Simulation summary

Within HSE, cubic NaTl2GaF6 (space group No. 225) is found to have a ΔHf of -2.48 eV/atom.

monoclinic Sr2ScVO6 (space group No. 12) was studied in r²SCAN, where its ΔHf equals -3.25 eV/atom.